{"compound": "AgNbO₄Rb₂", "space_group": "I-42m, no. 121", "method": "vdW-DF2", "ΔH_f [eV per atom]": -2.16}